Crystal & Symmetry & System & Theory & Remark & Result \\
\hline
Ru & P63/mmc & randomly placed Pt atoms on Ru sites, 12.0 per 100 lattice sites & PBEsol & - & N(EF) 0.78 states/(eV atom) \\
PtAl₂ in amorphous form & - & melt-quenched & r²SCAN on PBEsol geometries & a learned potential made the glass & DOS at the Fermi level 0.26 states/(eV atom); energy above the Fm-3m crystal 0.207 eV/atom \\